First-principles data

With r²SCAN, we obtain for L12 Ir3Ta (Pm-3m, No. 221) a DOS within ~0.2 eV of EF of 0.318 states/eV per atom, an average Fermi velocity of 6.534 10⁵ m/s, a Hill-averaged shear modulus GH of 220.8 GPa, a VRH Young's modulus of 544.1 GPa, a C11 of 560.8 GPa and a C12 of 228.1 GPa.
Calculations on Al3Ru3Ti2 (P-4m2, No. 115) ((100) plane strained biaxially by -0.8%) with GGA-PBE yield a DOS within ~0.2 eV of EF of 0.516 states/eV per atom, an E_strained − E_unstrained of 0.828 meV atom⁻¹ and an average in-plane stress (σxx + σyy)/2 (tensile > 0) of -1.089 GPa.
Calculations on ReB4 (Immm) (+1.5% biaxial strain in the (010) plane) with DFT-LDA yield a DOS within ~0.2 eV of EF of 0.217 states/eV per atom.
Calculations on Ga2InYN4 (Pmmm, No. 47) (pressure: 5 GPa) with GGA-PBEsol (remark: doubtful) yield a DOS within ~0.2 eV of EF of 0.116 states/eV per atom.
Calculations on TaVS5 (I4mm) with r²SCAN yield a DOS within ~0.2 eV of EF of 0.562 states/eV per atom.
Calculations on TiAlRu2 (P4/mmm) with GGA-PBEsol yield a DOS within ~0.2 eV of EF of 0.630 states/eV per atom, an average Fermi velocity of 3.850 10⁵ m/s, a polarization-averaged intraband plasma energy of 5.138 eV, a ħω_p,ab of 5.360 eV, an intraband plasma frequency ωp (E ∥ c) of 4.660 eV and a ⟨ρλ⟩ (orientational average) of 9.757 10⁻¹⁶ Ω m².
Calculations on dizirconium carbide (R-3m, No. 166) with GGA-PBEsol yield a DOS within ~0.2 eV of EF of 0.494 states/eV per atom and an average Fermi velocity of 3.946 10⁵ m/s.
Calculations on 1T'-TaTe2 (C2/m) (+0.8% biaxial strain in the (001) plane) with DFT-LDA yield a DOS within ~0.2 eV of EF of 0.384 states/eV per atom.
With r2SCAN+rVV10, we obtain for TiCrN2 (P4/mmm) (+2.4% biaxial strain in the (110) plane) a DOS within ~0.2 eV of EF of 0.306 states/eV per atom, an average Fermi velocity of 6.002 10⁵ m/s, a spin polarization P close to the Fermi level of -17.10 % and a maximum site-projected spin moment of 2.659 μB.
With GGA-PBE, we obtain for CuBaF3 (Pm-3m) (remark: doubtful) a DOS within ~0.2 eV of EF of 0.116 states/eV per atom.
With PW91, we obtain for Zn6VTi (P4/mmm, No. 123) (uniaxially strained by +1.5% along [110]) a DOS within ~0.2 eV of EF of 0.668 states/eV per atom.
Calculations on CoCd2MgO4 (R3m, No. 160) with GGA-PBEsol (remark: not the ground state; doubtful) yield a DOS within ~0.2 eV of EF of 0.258 states/eV per atom and a spin polarization P close to the Fermi level of -86.59 %.